First-principles data

Q: What does v2-sregTM give for neutral antisite platinum on the palladium sublattice in Pt3Pd3GeSi2 in P3 (27-atom host supercell)?
A: The N(E) within ~0.4 eV of E_F is 0.217 states/eV per atom.

Task: estimate the r2SCAN meta-GGA result for Cd substituting for Zn in ScPd2Zn3 in P6/mmm (1 in 18).
Answer: N(E) within ~0.4 eV of E_F 0.514 states/eV per atom

Q: What does DFT (PBEsol) give for a neutral H interstitial in Au2CuSnTe4 in I-42m (32-atom cell)?
A: The N(E) within ~0.4 eV of E_F is 0.344 states/eV per atom.

Task: estimate the optB88-vdW result for a tungsten atom occupying an antimony lattice site in Y6Sb2As3Te in P-1 (site fraction 1/6).
Answer: N(E) within ~0.4 eV of E_F 0.323 states/eV per atom

Q: What does DFT-LDA give for a nickel atom occupying a platinum lattice site in Pt6Ga8Ge in R-3 (site fraction 1/12)?
A: The N(E) within ~0.4 eV of E_F is 0.221 states/eV per atom.

Q: What does DFT-LDA give for MgNiSi3 in C2/m?
A: The N(E) within ~0.4 eV of E_F is 0.254 states/eV per atom.

Task: estimate the MGGAC result for Mn2Ir9Rh in P4/mmm.
Answer: N(E) within ~0.4 eV of E_F 1.001 states/eV per atom, spin polarisation in the vicinity of the Fermi level 25.51 % and largest atomic spin magnetic moment 3.586 μB

Task: estimate the r2SCAN meta-GGA result for RhNi3Cu3 in Cm.
Answer: N(E) within ~0.4 eV of E_F 0.813 states/eV per atom, spin polarisation in the vicinity of the Fermi level -52.56 % and largest atomic spin magnetic moment 0.852 μB

Task: estimate the HISS result for a neutral Zr vacancy (14-fold site) in ScZr2Fe in P4mm (32-atom cell).
Answer: N(E) within ~0.4 eV of E_F 0.560 states/eV per atom

Q: What does HSE06 hybrid DFT give for CuMn5S8 in I-4m2?
A: The N(E) within ~0.4 eV of E_F is 0.298 states/eV per atom, the spin polarisation in the vicinity of the Fermi level is 98.61 % and the largest atomic spin magnetic moment is 3.976 μB.

Q: What does HSE06 hybrid DFT give for In4SbSe3 in I4/mmm?
A: The N(E) within ~0.4 eV of E_F is 0.298 states/eV per atom.

Q: What does HSE12s give for a neutral Ba vacancy in Ba2AuN2 in P-1 (30-atom cell)?
A: The N(E) within ~0.4 eV of E_F is 0.407 states/eV per atom.